DFT results

Cu3Ni4Ti (Fmmm), substitutional vanadium impurity at the titanium site, 1 in 4 by PET-OMAD-S (machine-learned potential) -> substitution energy 0.95 eV
C3Hf5N3Ti (P3m1), substitutional silicon impurity at the carbon site (site 1 of 3), 1 in 9 by PBEsol -> substitution energy 2.68 eV
AlAsGa3Sb3 (Pmm2), substitutional lead impurity at the gallium site (next to 4 Sb), 1 in 12 by r2SCAN -> substitution energy 1.54 eV
AlCu5Ni2Pt2 (C2), substitutional gold impurity at the copper site (next to 2 Al, 6 Cu, 2 Ni and 2 Pt), 1 in 15 by r²SCAN+rVV10 -> substitution energy 0.23 eV
Co2Si2Zr (I4/mmm), substitutional magnesium impurity at the cobalt site, 1 in 10 by MACE-MPA-0 (machine-learned potential) -> substitution energy 2.10 eV
CaGaAlS4 (C2/c), Sn substituting for Ga, 1 in 6 by MACE-MPA-0 (machine-learned potential) -> substitution energy 1.26 eV
C4NZr5 (C2/m), substitutional germanium impurity at the carbon site (site 2 of 2), 1 in 12 by r2SCAN -> substitution energy 2.84 eV
Hg3MgSe4 (P-43m), substitutional bismuth impurity at the selenium site, 1 in 16 by r2SCAN -> substitution energy 2.16 eV
Pb5S2SnTe4 (Pm), substitutional bismuth impurity at the lead site (site 3 of 5), 1 in 10 by HSE06 (remark: doubtful: it includes the strain energy of another functional's geometry) -> substitution energy 1.25 eV
AuLiP2 (Cc), substitutional copper impurity at the gold site, 1 in 10 by HSE06 -> substitution energy 0.45 eV
Zr5Pt3 (P63/mcm), Mo substituting for Zr (8-fold site), 1 in 20 by PBEsol -> substitution energy 0.39 eV
Al3BaZn (I4mm), substitutional germanium impurity at the aluminum site (5-fold site), 1 in 15 by r²SCAN+SOC (remark: doubtful: it includes the strain energy of another functional's geometry) -> substitution energy -0.55 eV
orthorhombic tungsten diphosphide, substitutional tin impurity at the phosphorus site (4-fold site), 1 in 24 by PBEsol -> substitution energy 2.05 eV
Al4IrPt3Sr2 (C222), substitutional silver impurity at the platinum site (4-fold site), 1 in 9 by BEEF-vdW (remark: doubtful: it includes the strain energy of another functional's geometry) -> substitution energy 2.02 eV
Ga4InLa2Pd3 (C222), substitutional lead impurity at the gallium site (site 1 of 3), 1 in 12 by SevenNet-0 (machine-learned potential) (remark: doubtful: it relaxed to a cell whose proportions differ from the given one's by over 8%) -> substitution energy 0.64 eV
TiRh3 (Pm-3m), Sb substituting for Rh, 1 in 24 by r²SCAN+SOC -> substitution energy -0.74 eV
IrPt3 (Pm-3m), substitutional rhodium impurity at the iridium site, 1 in 8 by HSE06 (remark: doubtful: it includes the strain energy of another functional's geometry) -> substitution energy -0.45 eV
Al2S2ClBr (Cm), Te substituting for S (site 2 of 2), 1 in 12 by HSE06+D3(BJ) -> substitution energy 1.56 eV
Cd3S6Te2Zn5 (P3m1), substitutional iodine impurity at the sulfur site (site 2 of 6), 1 in 18 by optPBE-vdW (remark: doubtful: it includes the strain energy of another functional's geometry) -> substitution energy 1.28 eV
CaN2Sn (I-42d), substitutional carbon impurity at the nitrogen site, 1 in 16 by SCAN+rVV10 (remark: doubtful: it includes the strain energy of another functional's geometry) -> substitution energy 3.37 eV
Mo2C (dimolybdenum carbide) (P-31m), substitutional silver impurity at the molybdenum site, 1 in 18 by r2SCAN -> substitution energy 2.42 eV
Ga5IrZr (P4/mmm), substitutional lithium impurity at the gallium site (12-fold site), 1 in 20 by PBEsol (remark: doubtful) -> substitution energy -0.33 eV
IrLaPSi (P4/nmm), substitutional cobalt impurity at the iridium site, 1 in 8 by PET-OMat-S (machine-learned potential) -> substitution energy 0.89 eV
La2Pd3AuP4 (C222), Te substituting for P (site 2 of 3), 1 in 12 by PET-OMat-S (machine-learned potential) -> substitution energy 1.20 eV